Calculated properties

Compound & Space group & Case & Functional & Result & observed \\
\hline
stannite Cu$_{2}$HgSnS$_{4}$ & - & - & GGA-PBEsol & lattice constant a 5.540 Å; cell parameter along the c axis 10.88 Å; ρ 5.713 g/cc; average nearest-neighbor distance ⟨d$_{NN}$⟩ 2.336 Å & a = 5.566 Å (tetragonal), density 5.66 g/cm³ (tetragonal, from X-ray cell) \\
orthorhombic Au$_{2}$NiF$_{5}$ & Cmcm & - & PBE+U & lattice constant a 9.574 Å; cell parameter along the b axis 6.391 Å; cell parameter along the c axis 7.598 Å & - \\
cubic Mn$_{3}$AlC & Pm-3m & spin-unpolarized & GGA-PBE & lattice constant a 3.775 Å; ρ 6.290 g/cc; average nearest-neighbor distance ⟨d$_{NN}$⟩ 2.044 Å & Mn3AlC (cubic, fcc metal sublattice with interstitial C, Pm-3m): a = 3.87 Å \\
triclinic Na$_{4}$SnO$_{4}$ & P-1 & uniaxially strained by -3% along [001] & GGA-PBEsol & lattice constant a 5.921 Å; cell parameter along the b axis 5.929 Å; cell parameter along the c axis 8.582 Å; ρ 3.424 g/cc; average nearest-neighbor distance ⟨d$_{NN}$⟩ 2.124 Å; minimum first-shell distance around Na 2.272 Å & - \\
orthorhombic CuGaO$_{2}$ & Cmmm & relaxed from Cmmm structure 1 & GGA-PBE & lattice constant a 7.718 Å; cell parameter along the b axis 8.627 Å; cell parameter along the c axis 3.126 Å; ρ 5.274 g/cc; average nearest-neighbor distance ⟨d$_{NN}$⟩ 1.938 Å; closest interatomic contact involving copper 2.074 Å & CuGaO2 (R-3m): density 6.034 g/cm³ (X-ray) \\
tetragonal Ni$_{6}$GaAl & P4/mmm & - & GGA-PBEsol & lattice constant a 3.523 Å; cell parameter along the c axis 7.051 Å; ρ 8.516 g/cc; average nearest-neighbor distance ⟨d$_{NN}$⟩ 2.490 Å; minimum first-shell distance around Ga 2.491 Å; maximum first-shell Ga–neighbour separation r$_{max}$ 2.495 Å & - \\
rhombohedral Zr$_{2}$TaNb$_{2}$N$_{5}$ & R3m & ε$_{biax}$ = -1.5% in the (0001) plane & GGA-PBEsol & lattice constant a 3.102 Å; cell parameter along the c axis 39.00 Å; ρ 9.489 g/cc; average nearest-neighbor distance ⟨d$_{NN}$⟩ 2.196 Å; minimum first-shell distance around Nb 2.186 Å; maximum first-shell Nb–neighbour separation r$_{max}$ 2.222 Å & - \\
orthorhombic Pt$_{2}$AgZn & Pmmm & ε$_{biax}$ = +2% in the (100) plane & GGA-PBEsol & lattice constant a 2.776 Å; cell parameter along the b axis 3.742 Å; cell parameter along the c axis 5.873 Å; ρ 15.34 g/cc; average nearest-neighbor distance ⟨d$_{NN}$⟩ 2.721 Å; minimum first-shell distance around Pt 2.703 Å & - \\
monoclinic MgCd$_{2}$ZnO$_{4}$ & Cm & uniaxially strained by -1.5% along [100] & GGA-PBEsol & lattice constant a 12.45 Å; cell parameter along the b axis 3.407 Å; cell parameter along the c axis 5.830 Å; ρ 5.680 g/cc; average nearest-neighbor distance ⟨d$_{NN}$⟩ 2.016 Å; minimum first-shell distance around Mg 1.945 Å & - \\
HgZn3S3Te & Cm & +0.75% uniaxial strain along [001] & GGA-PBEsol & lattice constant a 14.92 Å; cell parameter along the b axis 3.946 Å; cell parameter along the c axis 6.942 Å; ρ 5.679 g/cc; average nearest-neighbor distance ⟨d$_{NN}$⟩ 2.406 Å; minimum first-shell distance around S 2.350 Å & - \\
SrTi2SnO6 & P4/mmm & at 3 GPa & r²SCAN & lattice constant a 3.896 Å; cell parameter along the c axis 7.799 Å; ρ 5.583 g/cc; average nearest-neighbor distance ⟨d$_{NN}$⟩ 2.108 Å; minimum first-shell distance around Sn 2.755 Å; maximum first-shell Sn–neighbour separation r$_{max}$ 2.773 Å & - \\
cubic HgZn$_{2}$Sn & F-43m & at a pressure of 1 GPa & GGA-PBEsol & lattice constant a 6.835 Å; ρ 9.362 g/cc; average nearest-neighbor distance ⟨d$_{NN}$⟩ 2.960 Å; minimum first-shell distance around Zn 2.960 Å; maximum first-shell Zn–neighbour separation r$_{max}$ 2.960 Å; (V − V$_{0}$)/V$_{0}$ -1.555 % & - \\